Computed values

Calculations on Ag2PdBa(11-20) (space group R-3m) (slab thickness = 4.6 Å) with HSE06 yield a work function φ of 2.56 eV.

With PBEsol, we obtain for the (100) surface of In3BiSe (space group P21/m) (13.0 Å film) a work function φ of 4.52 eV.